Simulation summary

orthorhombic Na₃Am₂B₃O₉ (No. 38) by r2SCAN → B–O nearest-neighbor distance 1.37 Å, Na–O nearest-neighbor distance 2.33 Å, Am–O nearest-neighbor distance 2.40 Å
monoclinic BiY₂K₃S₆ (No. 12) by r²SCAN+rVV10 → Y–S nearest-neighbor distance 2.76 Å, Bi–S nearest-neighbor distance 2.83 Å, K–S nearest-neighbor distance 3.13 Å
tetragonal Rh₅TiHf₄ (No. 123) by r2SCAN → Ti–Rh nearest-neighbor distance 2.70 Å, Hf–Rh nearest-neighbor distance 2.80 Å
AgIn8 (I4/mmm) by r2SCAN → smallest indium–indium separation d_min 3.16 Å, Ag–In nearest-neighbor distance 3.22 Å
hexagonal PbAgDy (No. 186) by r2SCAN → Ag–Pb nearest-neighbor distance 2.85 Å, Dy–Ag nearest-neighbor distance 3.07 Å
monoclinic Y₂TmCs₃S₆ (No. 12) by r²SCAN+rVV10 → Tm–S nearest-neighbor distance 2.73 Å, Y–S nearest-neighbor distance 2.76 Å, Cs–S nearest-neighbor distance 3.44 Å
rhombohedral NbScC₂ (No. 166) by r2SCAN → Nb–C nearest-neighbor distance 2.23 Å, Sc–C nearest-neighbor distance 2.32 Å
monoclinic PuZnF₅ (No. 15) by r²SCAN+U → Zn–F nearest-neighbor distance 1.96 Å, Pu–F nearest-neighbor distance 2.24 Å
tetragonal Sn₄ZnMg₃Sr₂ (No. 115) by r2SCAN → Mg–Sn nearest-neighbor distance 2.75 Å, Zn–Sn nearest-neighbor distance 2.86 Å, Sr–Sn nearest-neighbor distance 3.60 Å
orthorhombic Al₂S₃ (No. 70) by r2SCAN → Al–S nearest-neighbor distance 2.36 Å
orthorhombic Rb₂GeSb₂ (No. 72) by r²SCAN+rVV10 → Ge–Sb nearest-neighbor distance 2.67 Å, Rb–Ge nearest-neighbor distance 3.68 Å
rhombohedral Au₁₂Cu₆Ni (No. 148) by r2SCAN → Cu–Au nearest-neighbor distance 2.69 Å, smallest gold–gold separation d_min 2.74 Å, Ni–Au nearest-neighbor distance 2.81 Å
tetragonal SnLaBa (No. 139) by r2SCAN → La–Sn nearest-neighbor distance 3.42 Å, Ba–Sn nearest-neighbor distance 3.70 Å
Pb2VF8 (C2/m) by r²SCAN+U → V–F nearest-neighbor distance 1.77 Å, Pb–F nearest-neighbor distance 2.35 Å
Cs4RbZn3F12 (Im-3m) by r2SCAN → Zn–F nearest-neighbor distance 1.84 Å, Rb–F nearest-neighbor distance 2.57 Å, Cs–F nearest-neighbor distance 3.12 Å
La5Si2As (I4/mcm) by r2SCAN → smallest silicon–silicon separation d_min 2.55 Å, La–Si nearest-neighbor distance 3.13 Å, La–As nearest-neighbor distance 3.30 Å
RbTlVI6 (P312) by r²SCAN+U+rVV10 → V–I nearest-neighbor distance 2.84 Å, Tl–I nearest-neighbor distance 3.02 Å, Rb–I nearest-neighbor distance 3.57 Å
tetragonal GaLa₅Te₈ (No. 82) by r²SCAN+rVV10 → La–Te nearest-neighbor distance 3.24 Å, Ga–Te nearest-neighbor distance 3.25 Å
triclinic PbH₂F₁₄As₂ (No. 2) by r²SCAN+rVV10 → H–F nearest-neighbor distance 0.95 Å, As–F nearest-neighbor distance 1.70 Å, Pb–F nearest-neighbor distance 2.49 Å
hexagonal Sn₂IrTi₆ (No. 189) by r2SCAN → Ti–Ir nearest-neighbor distance 2.53 Å, Ti–Sn nearest-neighbor distance 2.87 Å
tetragonal AgRu₂Hf₃ (No. 123) by r2SCAN → Hf–Ru nearest-neighbor distance 2.78 Å, Hf–Ag nearest-neighbor distance 2.97 Å
monoclinic AgPt₆B₃ (No. 8) by r2SCAN → Pt–B nearest-neighbor distance 2.09 Å, Ag–B nearest-neighbor distance 2.63 Å
RbPuGe2Br8 (P-1) by r²SCAN+rVV10 → Ge–Br nearest-neighbor distance 2.45 Å, Pu–Br nearest-neighbor distance 2.85 Å, Rb–Br nearest-neighbor distance 3.30 Å
orthorhombic Ag₃Tb₂CsSe₅ (No. 63) by r²SCAN+rVV10 → Ag–Se nearest-neighbor distance 2.61 Å, Tb–Se nearest-neighbor distance 2.85 Å, Cs–Se nearest-neighbor distance 3.56 Å